According to r²SCAN+rVV10, PbZnSe2 [P6_3mc, #186] has a CBM effective mass of 0.27 m0. At the r²SCAN+rVV10 level, a 2D sheet of SiBiTe3 [P-31m, #162] (2 layers) shows a CBM effective mass of 0.13 m0. At the r²SCAN level, MgCd3SSe3 [Cm, #8] shows a CBM effective mass of 0.15 m0. At the r²SCAN level, AlInGe2O7 [Imma] shows a CBM effective mass of 0.27 m0. According to GGA-PBEsol, LiZrRhPb [F-43m, #216] has a CBM effective mass of 2.63 m0. According to r²SCAN+D3(BJ), a 2D sheet of BaBi2O4 [R-3m, #166] (1 layer) has a CBM effective mass of 1.95 m0. According to HSE06+D3, NiO2 [R-3m, #166] has a CBM effective mass of 0.88 m0. At the GGA-PBEsol level, AgIBr2 [C2/m, #12] (remark: doubtful) shows a CBM effective mass of 0.35 m0. At the GGA-PBEsol level, Cs2Cd2Br5Cl [I4/mmm, #139] shows a CBM effective mass of 0.16 m0. According to HSE, Na4InBr5 [I4/m, #87] has a CBM effective mass of 0.43 m0. According to r²SCAN, ordered GaP0.2As0.8 [I-4m2, #119] has a CBM effective mass of 0.07 m0. According to GGA-PBEsol, KAlS2 [C2/c, #15] has a CBM effective mass of 0.33 m0. According to rVV10, Mo3S4Te2 [Cm] (remark: doubtful) has a CBM effective mass of 0.70 m0. At the optB88-vdW level, a 2D sheet of Al3B5N5P3 [Cm, #8] (1 layer) shows a CBM effective mass of 0.66 m0. At the r²SCAN+D3(BJ) level, CaMgP2Te5Se [P1, #1] (remark: doubtful) shows a CBM effective mass of 0.59 m0. According to optB88-vdW, MgAg2SiS4 [I-42m, #121] has a CBM effective mass of 0.22 m0. At the r²SCAN+rVV10 level, a 2D sheet of SnZnSSe [P3m1, #156] (1 layer) (remark: doubtful) shows a CBM effective mass of 0.58 m0. According to rVV10, a 2D sheet of HgNO3I [Pnma, #62] (2 layers) has a CBM effective mass of 1.27 m0. At the r²SCAN+rVV10 level, K2AuI2Br3 [P1, #1] (remark: doubtful) shows a CBM effective mass of 0.25 m0. According to optB88-vdW, a 2D sheet of PtTeSe4 [P-1, #2] (1 layer) (remark: doubtful) has a CBM effective mass of 0.55 m0. At the r²SCAN level, SrScAgSSe2 [Cmcm, #63] shows a CBM effective mass of 0.75 m0. According to GGA-PBEsol, CsBiSTe [R3m, #160] has a CBM effective mass of 0.16 m0. According to r²SCAN, MgBe2Zn2S5 [R3m, #160] has a CBM effective mass of 0.43 m0. At the GGA-PBEsol level, CdMg2S2Se [Cm, #8] shows a CBM effective mass of 0.18 m0.